According to SevenNet-l3i5 (machine-learned potential), Hf2WN3 (#139) has an E_f of -1.11 eV per atom.
According to PBEsol, CsKMg2SbAs (Imm2) has an E_f of -0.63 eV per atom.
According to r²SCAN, Nb2Ga3Pd3 (#21) has an E_f of -0.30 eV per atom.
At the LDA level, MnFe2Co3 (#123) (remark: doubtful: it includes the strain energy of another functional's geometry) shows an E_f of 0.01 eV per atom.
At the PBEsol level, Hf3VC2Si2 (#156) shows an E_f of -0.75 eV per atom.
According to r²SCAN, Cu7Ge (Fm-3m) has an E_f of 0.01 eV per atom.
According to PET-OMat-S (machine-learned potential), Sr2Ga3Ge (#25) has an E_f of -0.52 eV per atom.
At the SevenNet-l3i5 (machine-learned potential) level, Sc3PS2 (#71) shows an E_f of -1.85 eV per atom.
At the rSCAN level, CuSn4 (#68) (remark: doubtful: it includes the strain energy of another functional's geometry) shows an E_f of 0.13 eV per atom.
At the LDA level, MgTiRhIn (#216) shows an E_f of -0.44 eV per atom.
At the SCAN level, WNiGa (#189) (remark: doubtful: it includes the strain energy of another functional's geometry) shows an E_f of 0.12 eV per atom.
At the PET-MAD-S 1.6 (machine-learned potential) level, Cd5SSe2Te2 (R3m) shows an E_f of -0.55 eV per atom.
At the PBEsol level, Y2NiGa (#123) shows an E_f of -0.50 eV per atom.
According to AM05, MgZn2S3 (#157) has an E_f of -0.93 eV per atom.
According to r²SCAN, ZrCuAuZn (F-43m) has an E_f of -0.37 eV per atom.
According to PBEsol, WNi3In2 (#123) has an E_f of -0.01 eV per atom.
According to PBEsol, BeZnCd4Te6 (#8) has an E_f of -0.37 eV per atom.
At the rev-vdW-DF2 level, Y4SiGe3 (#8) (remark: doubtful: it includes the strain energy of another functional's geometry) shows an E_f of -0.93 eV per atom.
According to r²SCAN+rVV10+SOC, Ta3Nb3S4 (#38) has an E_f of -0.85 eV per atom.
At the WC level, TaNbMn (Imma) (remark: doubtful: it includes the strain energy of another functional's geometry) shows an E_f of 0.02 eV per atom.
At the PBEsol level, ZrGaAl2 (#139) shows an E_f of -0.52 eV per atom.
According to PBEsol, ZrNi6Al (P4/mmm) has an E_f of -0.47 eV per atom.
At the BLYP level, Hf5Pt3 (#115) (remark: doubtful: it includes the strain energy of another functional's geometry) shows an E_f of -0.73 eV per atom.
At the PET-MAD-S 1.6 (machine-learned potential) level, Rb4PdPtH4 (#65) shows an E_f of -0.30 eV per atom.
According to LDA, Cd3S2Se (Pmn21) has an E_f of -0.62 eV per atom.
According to PBEsol, PtCu3Al4 (#123) has an E_f of -0.38 eV per atom.
At the LDA level, AlSe (P63/mmc) shows an E_f of -0.48 eV per atom.
At the r²SCAN+D3(BJ)-ATM+SOC level, In2Al2GaSb4As (#44) shows an E_f of -0.24 eV per atom.
At the PBEsol level, Zr3Cu3SiGe2 (#189) shows an E_f of -0.63 eV per atom.
According to HSE06, InBPSb (#25) has an E_f of 0.04 eV per atom.
According to PET-OMat-S (machine-learned potential), Pd4AuGaP (#123) has an E_f of -0.48 eV per atom.
At the PET-OMat-S (machine-learned potential) level, In2GeS (#166) shows an E_f of -0.12 eV per atom.